## the reactant complex of the gas-phase silylation PtCl2(CO)2 + Si2Cl6 → Pt(SiCl3)Cl(CO)2 + SiCl4, singlet
ωB97X-D3(BJ) results
entropy change from the isolated reactants at 298 K and 1 bar: -156.6 J/(mol K)
Σq_Hirshfeld (atoms of reactant 1): -0.04 e

## the product complex of the gas-phase protolysis NiCp(NO) + CH3OH → Ni(CH3O)(NO) + CpH, singlet
ωB97X-D3(BJ) results
remark: spin-contaminated
entropy change from the isolated reactants at 298 K and 1 bar: -111.3 J/(mol K)
Σq_Hirshfeld (atoms of reactant 1): 0.22 e
unsigned net spin population on reactant 1's atoms: 0.13

## reactant complex of the gas-phase abstraction Ir(acac)(cod) + CH3 → Ir(CH3C(O)CHC(CH2)O)(cod) + CH4, doublet; acac: acetylacetonate, cod: 1,5-cyclooctadiene
ωB97X-D3(BJ) results
entropy change from the isolated reactants at 298 K and 1 bar: -148.3 J/(mol K)
iridium–carbon interatomic distance for the additional bond joining the reactants: 2.15 Å
Mayer bond order for the additional inter-reactant Ir-C bond: 0.91
Σq_Hirshfeld (atoms of reactant 1): 0.15 e
α minus β electron population on the first reactant's atoms: 0.79

## reactant adduct in the vapor-phase ligand-exchange step Nb(CH3)3Cl2 + BH3 → NbH(CH3)2Cl2 + BH2CH3, singlet state
ωB97X-D3(BJ) results
entropy change from the isolated reactants at 298 K and 1 bar: -172.7 J/(mol K)
niobium–boron interatomic distance for the additional bond joining the reactants: 2.33 Å
Mayer bond order for the additional inter-reactant Nb-B bond: 0.44
niobium–hydrogen interatomic distance for the additional bond joining the reactants: 2.01 Å
Mayer bond order for the additional inter-reactant Nb-H bond: 0.27
chlorine–boron interatomic distance for the additional bond joining the reactants: 1.86 Å

## reactant complex of the gas-phase reaction Hf(MeCp)2(CH3)2 + SiF(OH)(OSiH3)2 → Hf(OSiF(OSiH3)2)(MeCp)(CH3)2 + MeCpH, singlet; second reactant: a molecular model of a silanol beside a fluoride; surface modeled: silica; MeCpH: 1-methylcyclopentadiene
ωB97X-D3(BJ) results
entropy change from the isolated reactants at 298 K and 1 bar: -199.3 J/(mol K)
Σq_Hirshfeld (atoms of reactant 1): 0.10 e

## reactant complex of the gas-phase protolysis TaH2Cp2(OH) + H2O → TaHCp2(OH)2 + H2, singlet state
ωB97X-D3(BJ) results
entropy change from the isolated reactants at 298 K and 1 bar: -131.4 J/(mol K)
Σq_Hirshfeld (atoms of reactant 1): 0.08 e

## the reactant complex of the gas-phase abstraction Ir(Me-amd)(CO)2 + CH3 → Ir(CH3NC(CH2)NCH3)(CO)2 + CH4, doublet; Me-amd: N,N'-dimethylacetamidinate
ωB97X-D3(BJ) results
entropy change from the isolated reactants at 298 K and 1 bar: -94.7 J/(mol K)
Σq_Hirshfeld (atoms of reactant 1): 0.00 e
α minus β electron population on the first reactant's atoms: 0.03

## encounter complex of Ru(C6H6) and SiHCl3 en route to the oxidative-addition product RuH(SiCl3)(C6H6) in the gas phase, triplet multiplicity
ωB97X-D3(BJ) (ωB97X-V for some structures) results
entropy change from the isolated reactants at 298 K and 1 bar: -134.8 J/(mol K)